{"formula": "Zn2PBr", "sg": "I-42d", "xc": "HISS", "calculated widest gap near the Fermi level [eV]": 3.278, "calculated gap between filled and empty levels [eV]": 3.278}
{"formula": "Sr2IrZn", "sg": "R3m", "case": "neutral strontium interstitial, periodic cell with 28 atoms", "xc": "GGA-PBEsol", "density of states within about 0.4 eV of the Fermi level [states/eV per atom]": 0.616}